Computed values

At the r2SCAN meta-GGA level, Na₃C₂As (R-3m) shows a shear modulus of 24 GPa and a Young's modulus (Y) of 61 GPa.

At the r2SCAN meta-GGA level, SiO₂ (C2/c) shows a shear modulus of 68 GPa and a Young's modulus (Y) of 175 GPa. Measurements on SiO2 (amorphous, silica glass) find a shear modulus of 31.2 GPa. Measurements on SiO2 (amorphous, vitreous silica) find a Young's modulus of 72 GPa.

According to r²SCAN+rVV10, TiGa23Al8Sb32 (Cmm2) has a shear modulus of 31 GPa and a Young's modulus (Y) of 79 GPa.

According to r²SCAN+U+rVV10, CoHPO₃·H₂O (Pnma) has a shear modulus of 16 GPa and a Young's modulus (Y) of 42 GPa.

According to r2SCAN meta-GGA, V₃HfNiNa₃O₁₂ (Ia-3) has a shear modulus of 44 GPa and a Young's modulus (Y) of 113 GPa.

According to r2SCAN meta-GGA, Ta₂O₅ (Pnma) has a shear modulus of 49 GPa and a Young's modulus (Y) of 119 GPa. Measurements on Ta2O5 (phase not stated) find a shear modulus of 58 GPa (effective C44 of textured sputtered film, surface acoustic waves) and a Young's modulus of 116 GPa (film, ion-beam sputtered, 150 nm on fused silica, nanoindentation continuous stiffness).

At the r2SCAN meta-GGA level, Ta₄Ti₄Sc₁₇C₂₁ (P-1) shows a shear modulus of 120 GPa and a Young's modulus (Y) of 285 GPa.

According to r²SCAN+rVV10, Y2Th4SnSe12 (P-31m) has a shear modulus of 15 GPa and a Young's modulus (Y) of 40 GPa.

According to r2SCAN meta-GGA, Al₂Y₆O (Fm-3m) has a shear modulus of 37 GPa and a Young's modulus (Y) of 93 GPa.

According to r²SCAN+rVV10, Pd₃SrO₄ (Pm-3n) has a shear modulus of 72 GPa and a Young's modulus (Y) of 191 GPa.

According to r2SCAN meta-GGA, W₃TaN₆ (P6₃/mcm) has a shear modulus of 193 GPa and a Young's modulus (Y) of 469 GPa.

At the r2SCAN meta-GGA level, zircon-type NbBO₄ shows a shear modulus of 158 GPa and a Young's modulus (Y) of 399 GPa.

At the r2SCAN meta-GGA level, La₃Ca₂N₄ (C2/m) shows a shear modulus of 49 GPa and a Young's modulus (Y) of 122 GPa.

At the r2SCAN meta-GGA level, La3Y2Ga3O12 (Ia-3d) shows a shear modulus of 63 GPa and a Young's modulus (Y) of 165 GPa.

According to r2SCAN meta-GGA, Al₂Os₂Fe₂WTi (I-42d) has a shear modulus of 150 GPa and a Young's modulus (Y) of 377 GPa.

According to r²SCAN+rVV10, Al₂YbSe₄ (Cccm) has a shear modulus of 25 GPa and a Young's modulus (Y) of 62 GPa.

At the r²SCAN+U level, Ni₂Na₂C₆O₁₅ (R-3c) shows a shear modulus of 11 GPa and a Young's modulus (Y) of 31 GPa.

According to r2SCAN meta-GGA, Au₂Cu₉Ge (P4/mmm) has a shear modulus of 45 GPa and a Young's modulus (Y) of 124 GPa.

According to r2SCAN meta-GGA, ZnThAsN (P4/nmm) has a shear modulus of 46 GPa and a Young's modulus (Y) of 116 GPa.

According to r2SCAN meta-GGA, Au₂BaGeS₄ (I222) has a shear modulus of 11 GPa and a Young's modulus (Y) of 30 GPa.

According to r2SCAN meta-GGA, CoSmGe₂ (Cmcm) has a shear modulus of 52 GPa and a Young's modulus (Y) of 136 GPa.

According to r2SCAN meta-GGA, Zn₄CuNi₃ (I4/mmm) has a shear modulus of 65 GPa and a Young's modulus (Y) of 172 GPa.

According to r2SCAN meta-GGA, Ta₂HfSc₆NaC₆F₆ (C2/m) has a shear modulus of 58 GPa and a Young's modulus (Y) of 140 GPa.

At the DFT-LDA level, BaGeC (Cmcm) shows a shear modulus of 34 GPa and a Young's modulus (Y) of 86 GPa.